Calculated properties

formula & symmetry & case & method & remark & result \\
\hline
the reaction Ni(dmap)2(g) + Al(CH3CH(CH2)CH3)3(g) → NiAl(s) + 2 CH3N(CH3)CH2C(CH3)O(g) + 3 CH3C(CH2)CH3(g) + 5/2 H2(g) & - & dmap: 1-dimethylamino-2-propoxide & rev-vdW-DF2 & this method missed its lab check, putting depositions too far uphill & reaction energy from total electronic energies 1.79 eV; Gibbs free energy of reaction at 200 °C and 1 bar partial pressure of each gas -3.32 eV; Gibbs free energy of reaction at 300 °C and 1 bar partial pressure of each gas -4.23 eV; Gibbs free energy of reaction at 400 °C and 1 bar partial pressure of each gas -5.14 eV \\
t-phase (P42/nmc) HfO$_{2}$ with Ca dopants on 3.12% of cation sites and both compensating (1.56%) and uncompensated (3.12%) vacancies on the O sublattice & - & σ = 0, single SQS configuration, Hf$_{31}$CaO$_{61}$ & HSE06 on r2SCAN+rVV10 geometries & not checked against measurements; the tetragonal cell is distorted, and is tetragonal only on average & calculated E$_{g}$ (counting any defect levels) 1.81 eV \\
bromine-doped 2H-WSe$_{2}$ (P63/mmc) at a doping concentration of 2.0×10²¹ cm⁻³ (6.25% of Se sites) & - & layered bulk, periodic dopants (q = 0), undoped r2SCAN+rVV10 cell, w/o SOC & r2SCAN on r2SCAN+rVV10 geometries & the same calculation in HSE06 missed its lab check & calculated doped-minus-undoped band gap difference using the host-like band edges -0.139 eV \\
NbAl$_{3}$ & I4/mmm, No. 139 & migration of the chlorine interstitial, highest-D direction, (001) in-plane, exposed to HCl and H$_{2}$ each at 1 bar, Henrian behavior and no compound precipitation assumed & r2SCAN + harmonic transition-state theory & not checked against measurements & base-10 logarithm of the permeability in atoms per meter per second at 100 °C -75.4; base-10 logarithm of the permeability in atoms per meter per second at 400 °C -34.0; base-10 logarithm of the permeability in atoms per meter per second at 800 °C -14.8 \\
bare Si(111) reconstructed 2×2 with adatoms and rest atoms & - & Cl atom (in CH3AlCl; bonded to Al, and to Si of the surface) of reacted AlMe2Cl (split into CH3AlCl (on Si) and CH3 (on Si)), surface concentration Γ = 0.65 nm⁻² & HSE06 ΔSCF on r2SCAN+rVV10 geometries & not checked against measurements; the real surface's full reconstruction is left out; other products may be lower & E$_{B}$(Cl 2p3/2) minus E$_{B}$ of Cl bonded to Al in gaseous AlMe2Cl -0.70 eV \\
hydroxylated (0001) surface of hexagonal La$_{2}$O$_{3}$ with 10.0 OH groups per nm² & - & surface O atom (bonded to H and 3 La; donating an H bond to O; 0.1 Å below the adsorbate-free surface's top heavy atom) beside the adsorbed product of the step O-H* + O-Hf(C5H5)(NMe2)2* → (O)2Hf(C5H5)(NMe2)* + HNMe2 (earlier: HfCp(NMe2)3 binds at O-H and loses NMe2 as HNMe2), surface concentration Γ = 0.83 nm⁻² & r2SCAN ΔSCF on r2SCAN+rVV10 geometries & its lab check passed, but had no case like this; one of several forms of this termination; the surface is metastable, as it has a lower form; the substrate's O line converged slowly; the product may have lower forms; a little less sure, as it converged slowly & O 1s core-level shift with respect to the substrate line 1.88 eV; final-state term of ΔE$_{B}$(O 1s) relative to the substrate peak 1.25 eV \\
In_Si defect near the interface between amorphous SiO$_{2}$ and the amorphous InGaZnO$_{4}$ beneath it & - & z = 0.9 Å into a-SiO$_{2}$ (z = 0 at interface 2), bonding neighbors: 4 O & r2SCAN & one site in one model; includes a wider rearrangement of the stack; the same calculation in HSE06 missed its lab check & trap energy E$_{T}$ − E$_{V}$ for the 0/-1 transition, with respect to the a-InGaZnO$_{4}$ valence band 0.09 eV \\
wurtzite GaN with Be on 12.5% of the cation sites and Si on 12.5% of the cation sites & - & stress-free, one quasi-random Ga36Be6Si6N48 cell, lowest unconstrained path found for polarization reversal in 48 formula units & HSE06 on r2SCAN+rVV10 geometries & - & calculated E$_{g}$ (at the transition state) 3.35 eV \\